Compound; Space group; System; Theory; Remark; Result
cesium iodate; R3m; (0001)-plane biaxial strain: -1.6%; PBEsol; -; "energy relative to the unstrained cell 2.213 meV/atom; mean in-plane stress, positive in tension -1.046 GPa"
SrLu2HfO6; R-3; +2% biaxial strain in (0001), no Poisson relaxation; PBEsol; -; "energy relative to the unstrained cell 11.51 meV/atom; mean in-plane stress, positive in tension 6.362 GPa"
ordered Sn0.6Ge0.1Si0.3; R3m; (0001)-plane biaxial strain: -1.5%; r²SCAN; -; "energy relative to the unstrained cell 4.993 meV/atom; mean in-plane stress, positive in tension -1.753 GPa"
Ti2PtAl3; P63/mmc; +1% biaxial strain in the (0001) plane; MACE-MPA-0 (machine-learned potential); -; "energy relative to the unstrained cell 1.868 meV/atom; mean in-plane stress, positive in tension 1.868 GPa"
ordered Sr0.75Ca0.25Se; Pm-3m; +3.38% shear deformation between [110] and [001]; PBEsol; -; "energy relative to the unstrained cell 2.282 meV/atom; shear stress 0.754 GPa"
CrRh3; Pm-3m; +3.6% uniaxial strain along [111]; SevenNet-0 (machine-learned potential); -; "energy relative to the unstrained cell 13.90 meV/atom; uniaxial stress, positive in tension 8.854 GPa"
Sr4Ni3PdIn4; Pm; (010)-plane biaxial strain: +1%; PBEsol; doubtful; energy relative to the unstrained cell 0.821 meV/atom
BeHgZn2Se4; R3m; ε = +3% along [0001], all other strain components zero; PET-OMat-S+D3(BJ) (machine-learned potential); -; "energy relative to the unstrained cell 7.733 meV/atom; uniaxial stress, positive in tension 3.568 GPa"
Hf2W2N3; Imm2; (010)-plane biaxial strain: -3%; MACE-MPA-0 (machine-learned potential); -; "energy relative to the unstrained cell 39.43 meV/atom; mean in-plane stress, positive in tension -19.24 GPa"
ordered Cd0.125Hg0.375Zn0.5Se; P3m1; (10-10)-plane biaxial strain: -1.6%; Stillinger-Weber (force field); -; "energy relative to the unstrained cell 4.113 meV/atom; mean in-plane stress, positive in tension -1.651 GPa"
zinc-blende Si0.5Ge0.5; -; uniaxial [001] strain of -3.6%; MACE-MPA-0 (machine-learned potential); -; "energy relative to the unstrained cell 6.738 meV/atom; uniaxial stress, positive in tension -2.653 GPa"
TiRu6Si5; Cmmm; uniaxial [010] strain of +1%; MACE-MPA-0 (machine-learned potential); -; "energy relative to the unstrained cell 1.237 meV/atom; uniaxial stress, positive in tension 3.075 GPa"
C15 HoAl2; -; uniaxial [001] strain of +2.4%; PET-OMat-S (machine-learned potential); not the ground state; "energy relative to the unstrained cell 5.367 meV/atom; uniaxial stress, positive in tension 3.491 GPa"
cyanogen; Pbca; (001)-plane biaxial strain: -2%; PET-OMat-S+D3(BJ) (machine-learned potential); -; "energy relative to the unstrained cell 0.608 meV/atom; mean in-plane stress, positive in tension -0.263 GPa"
ZnNi5; Cmmm; uniaxial [100] strain of -3%; PET-OMat-S (machine-learned potential); -; "energy relative to the unstrained cell 3.827 meV/atom; uniaxial stress, positive in tension -3.459 GPa"
NaScS2; R-3m; uniaxial [11-20] strain of -3%; optPBE-vdW; -; "energy relative to the unstrained cell 6.489 meV/atom; uniaxial stress, positive in tension -3.315 GPa"
C6H3Cl3; C2/c; (001)-plane biaxial strain: -1.6%; PET-OMat-S+D3(BJ) (machine-learned potential); -; "energy relative to the unstrained cell 0.465 meV/atom; mean in-plane stress, positive in tension -0.278 GPa"
In3AlN3As; Pm; +2.4% biaxial strain in (100), no Poisson relaxation; r²SCAN; -; "energy relative to the unstrained cell 15.47 meV/atom; mean in-plane stress, positive in tension 5.970 GPa"
ordered Ga0.5Al0.5Sb0.625As0.375; P3m1; (11-20)-plane biaxial strain: -0.75%; r²SCAN; -; "energy relative to the unstrained cell 1.207 meV/atom; mean in-plane stress, positive in tension -0.960 GPa"
TiMoMn4; F-43m; (001)-plane biaxial strain: -0.8%; r²SCAN; -; "energy relative to the unstrained cell 1.202 meV/atom; mean in-plane stress, positive in tension -1.754 GPa"
MgLaNi2Ga2; P-3m1; +2.4% biaxial strain in (0001), no Poisson relaxation; SevenNet-l3i5 (machine-learned potential); -; "energy relative to the unstrained cell 13.91 meV/atom; mean in-plane stress, positive in tension 4.809 GPa"
Zr3Pd5; P4/mmm; ε = +2.25% along [110], all other strain components zero; PET-OMat-S (machine-learned potential); -; "energy relative to the unstrained cell 6.481 meV/atom; uniaxial stress, positive in tension 5.041 GPa"
CrCo2; Cmcm; (001)-plane biaxial strain: +2%; MEAM (force field); -; "energy relative to the unstrained cell 7.818 meV/atom; mean in-plane stress, positive in tension 6.015 GPa"
Y2GaAl4Si; Amm2; (001)-plane biaxial strain: +1.5%; PET-OMat-S (machine-learned potential); -; "energy relative to the unstrained cell 2.827 meV/atom; mean in-plane stress, positive in tension 1.665 GPa"
Ge4SeTe3; Cm; -3.6% biaxial strain in the (001) plane, other dimensions held; SG4; -; "energy relative to the unstrained cell 25.82 meV/atom; mean in-plane stress, positive in tension -4.975 GPa"
CsHgNO3Cl2; P6_3/mmc; (10-10)-plane biaxial strain: +1%; MACE-MPA-0 (machine-learned potential); -; "energy relative to the unstrained cell -2.152 meV/atom; mean in-plane stress, positive in tension 0.265 GPa"
BaCuZn2; Cmcm; (100)-plane biaxial strain: +2%; PET-OMat-S (machine-learned potential); -; "energy relative to the unstrained cell 3.246 meV/atom; mean in-plane stress, positive in tension 1.157 GPa"
iridium; -; (110)-plane biaxial strain: +3%; PET-OMAD-S (machine-learned potential); -; "energy relative to the unstrained cell 57.88 meV/atom; mean in-plane stress, positive in tension 20.80 GPa"
LiNbFeSn; F-43m; (001)-plane biaxial strain: -0.5%; PET-OMat-S (machine-learned potential); -; "energy relative to the unstrained cell 0.584 meV/atom; mean in-plane stress, positive in tension -1.290 GPa"
Ru2NiAl2; I4mm; ε = +2.4% along [001], all other strain components zero; PET-OMat-S (machine-learned potential); -; "energy relative to the unstrained cell 5.646 meV/atom; uniaxial stress, positive in tension 5.658 GPa"
Ga2Si2O7; C2/m; -1.2% uniaxial strain along [001]; PET-OMat-S (machine-learned potential); -; "energy relative to the unstrained cell 1.097 meV/atom; uniaxial stress, positive in tension -2.676 GPa"
Li2ZnBr2I2; P1; ε = +2% along [010], all other strain components zero; r²SCAN; -; "energy relative to the unstrained cell 0.773 meV/atom; uniaxial stress, positive in tension 0.392 GPa"